Simulation summary

When a free-standing (112) film of 8 cation layers cut from tetragonal (P42/nmc) Hf0.5Zr0.5O2 (indexed on a 3.6 × 3.6 × 5.2 Å cell, Hf and Zr in alternate planes, with 1 × (O replaced by NH) on each face per 37 Å² cell) is calculated with r²SCAN+rVV10 (remark: not checked against measurements; it may have no barrier to the lower form; sensitive to the arrangement of H; only metastable; the k-mesh can miss a band edge), the ionisation energy (mean of both faces) is 5.95 eV, the electron affinity (mean of both faces) is 1.81 eV and the calculated band gap (counting any surface states) is 4.14 eV.